Simulation summary

We ran r²SCAN+rVV10 on Si_P in TiPBr [P3m1, #156] (1 in every 9 substituted) and found that its cell spin magnetic moment is 1 Bohr magnetons and its highest spin magnetic moment among all atomic sites is 0.133 Bohr magnetons. When Cd_Ga in Sc2InGaO6 [R3, #146] (1 in every 4 substituted) is calculated with r2SCAN, the cell spin magnetic moment is 0.999 Bohr magnetons and the highest spin magnetic moment among all atomic sites is 0.116 Bohr magnetons. When Sn_Al (site 1 of 2) in InAl2As3 [P3m1, #156] (biaxial ε∥ = -1% in (0001) ({111} in cubic indices), 1/8 substitution) is calculated with LAK (remark: doubtful), the cell spin magnetic moment is 0.444 Bohr magnetons and the highest spin magnetic moment among all atomic sites is 0.084 Bohr magnetons. When Se_As in a sheet of arsenic (biaxial ε∥ = +2%, doping level 1 in 32) is calculated with LDA (remark: doubtful), the cell spin magnetic moment is 0.499 Bohr magnetons and the highest spin magnetic moment among all atomic sites is 0.061 Bohr magnetons. We ran PBE+D3(BJ) on Br substituting for Se in Ga2SeS [P-6m2] (1 in 8) (remark: doubtful: the moment doesn't fit the electron count, so bands are partly filled on this k-mesh) and found that its cell spin magnetic moment is 0.555 Bohr magnetons and its highest spin magnetic moment among all atomic sites is 0.034 Bohr magnetons. When Cu_Zn in Be3ZnO3Se [Pm, #6] (1 in every 4 substituted) is calculated with PBEsol (remark: doubtful), the cell spin magnetic moment is 0.333 Bohr magnetons and the highest spin magnetic moment among all atomic sites is 0.055 Bohr magnetons. We ran PBEsol on Cl substituting for Se in Mg4TeSe3 [P-43m] (1 in 12) (remark: doubtful: the moment doesn't fit the electron count, so bands are partly filled on this k-mesh) and found that its cell spin magnetic moment is 0.748 Bohr magnetons and its highest spin magnetic moment among all atomic sites is 0.016 Bohr magnetons. We ran optB88-vdW on Sb_Mo in MoSSe [P-3m1, #164] (ε_biaxial = -3%, strain plane (0001) in the ordered-cell basis, doping level 1/8) (remark: doubtful) and found that its cell spin magnetic moment is 0.244 Bohr magnetons and its highest spin magnetic moment among all atomic sites is 0.055 Bohr magnetons. When F substituting for S (site 2 of 3) in Mo2S3Se [P3m1] (1 in 12) is calculated with PBEsol, the cell spin magnetic moment is 1 Bohr magnetons and the highest spin magnetic moment among all atomic sites is 0.271 Bohr magnetons. When P_C in cubic diamond (carbon) (1 in every 54 substituted) is calculated with HSE06 (remark: doubtful), the cell spin magnetic moment is 0.215 Bohr magnetons and the highest spin magnetic moment among all atomic sites is 0.003 Bohr magnetons. We ran HSE06 on Va_P^{0} in Cs3P2Cl9 [P-3m1, #164] (supercell size: 28 atoms) (remark: doubtful) and found that its cell spin magnetic moment is 1 Bohr magnetons. We ran SCAN on Ge_B in AlBSb2 [P-4m2, #115] (1 in every 8 substituted) (remark: doubtful) and found that its cell spin magnetic moment is 0.426 Bohr magnetons and its highest spin magnetic moment among all atomic sites is 0.039 Bohr magnetons. When Va_La^{0} in LaYAl2O6 [R32, #155] (supercell size: 40 atoms) is calculated with r2SCAN, the cell spin magnetic moment is 3 Bohr magnetons and the highest spin magnetic moment among all atomic sites is 0.364 Bohr magnetons. When Hg substituting for In in CdIn2SnO6 [P-3m1] (12.5% Hg) is calculated with rev-vdW-DF2 (remark: doubtful), the cell spin magnetic moment is 1.063 Bohr magnetons and the highest spin magnetic moment among all atomic sites is 0.135 Bohr magnetons. We ran TPSS on a neutral Si vacancy (site 2 of 2) in GeSi5N8 [I-4] (28-atom cell) and found that its cell spin magnetic moment is 4 Bohr magnetons and its highest spin magnetic moment among all atomic sites is 0.502 Bohr magnetons. We ran r2SCAN on Va_O^{0} (site 1 of 2) in paramelaconite (Cu4O3) (supercell size: 28 atoms) (remark: doubtful) and found that its cell spin magnetic moment is 5.712 Bohr magnetons. When Si_Al (site 2 of 2) in Al2GaP3 [P3m1, #156] (1 in every 8 substituted) is calculated with PBE (remark: doubtful), the cell spin magnetic moment is 0.443 Bohr magnetons and the highest spin magnetic moment among all atomic sites is 0.045 Bohr magnetons. When Ga substituting for Si (site 1 of 3) in 6H-SiC [P63mc] (16.7% Ga) is calculated with LDA (remark: doubtful), the cell spin magnetic moment is 0.123 Bohr magnetons and the highest spin magnetic moment among all atomic sites is 0.049 Bohr magnetons. When N_O in manganese dioxide [P4_2nm, #102] (1 in every 24 substituted) is calculated with PBE (remark: doubtful), the cell spin magnetic moment is 1.001 Bohr magnetons. When Bi substituting for Ge (site 1 of 2) in SnGeSiN4 [Pm] (1 in 4) is calculated with PW91 (remark: doubtful), the cell spin magnetic moment is 0.332 Bohr magnetons and the highest spin magnetic moment among all atomic sites is 0.041 Bohr magnetons. When Va_In^{0} in LiInTi2O6 [R3, #146] (supercell size: 40 atoms) is calculated with BLYP, the cell spin magnetic moment is 3 Bohr magnetons and the highest spin magnetic moment among all atomic sites is 0.404 Bohr magnetons. We ran r2SCAN on a neutral Mo-on-S antisite (site 2 of 4) in W3MoS8 [Pmm2] (24-atom cell) and found that its cell spin magnetic moment is 2 Bohr magnetons and its highest spin magnetic moment among all atomic sites is 1.941 Bohr magnetons. We ran PBEsol on In_Zn (site 3 of 4) in MgZn2S3 [R3m, #160] (1 in every 16 substituted) (remark: doubtful: the moment doesn't fit the electron count, so bands are partly filled on this k-mesh) and found that its cell spin magnetic moment is 0.708 Bohr magnetons and its highest spin magnetic moment among all atomic sites is 0.213 Bohr magnetons. We ran LDA on As_S (4-fold site) in CdBiS2Br [C2/m, #12] (1 in every 12 substituted) (remark: doubtful) and found that its cell spin magnetic moment is 0.108 Bohr magnetons and its highest spin magnetic moment among all atomic sites is 0.052 Bohr magnetons.